rMS-RPBEl gives SrPt4O8 (R-3m) (on the lattice of SrNi4O8) a DOS within ~0.4 eV of E_F of 0.574 states/eV per atom.

HSE06 predicts that cubic manganese(II) oxide (F-43m) has a net spin moment of 2.50 μB/atom.

vdW-DF2 gives Ba3Fe2PbO9 (P-3m1) (remark: not the ground state) a net spin moment of 0.51 μB/atom.

r2SCAN gives tetragonal ordered Si0.5Ge0.5O2 (I-4) (1/1 superlattice) a V/N of 15.3 Å³ per atom.

r2SCAN predicts that InGa5Sb6 (Pmm2) has a frequency of the lowest Γ-point optical mode (negative values denote imaginary frequencies) of 39.48 cm⁻¹, a mean κ_lat (T = 300 K) of 17.18 W/mK and a mean κ_lat of the monoisotopic crystal at T = 300 K of 17.40 W/mK.

r2SCANh gives SrTiF5 (C2/c) a V/N of 16.4 Å³ per atom.

PET-OMAD-S (machine-learned potential) predicts that tetragonal Ag5 Al1 (P4/mmm) ([100] axis strained uniaxially by -0.75%) has a frequency of the lowest Γ-point optical mode (negative values denote imaginary frequencies) of 55.56 cm⁻¹.

PBEsol predicts that CuHg2InTe4 (Cm) (+2.4% biaxial strain in the (010) plane) (remark: without LO-TO splitting) has a top zone-centre optical mode of 162 cm⁻¹.

HSE06 gives orthorhombic Bi1 Pt1 Te1 (Pmn21) a V/N of 26.0 Å³ per atom.

rVV10 predicts that orthorhombic Sb4 Se3 (Pnma) (at 0.5 GPa) has a frequency of the lowest Γ-point optical mode (negative values denote imaginary frequencies) of 19.68 cm⁻¹.

PET-MAD-S 1.6+D3(BJ) (machine-learned potential) predicts that monoclinic Al1 In1 S6 Si2 (Cm) has an incompressibility of 36 GPa.

HSE06 gives tetragonal dysprosium vanadate (I41/amd) a highest spin moment of any atom of 4.918 μB. When DyVO4 (I41/amd) is measured, the ordered moment is 9 μB (for Dy, 1.85 K).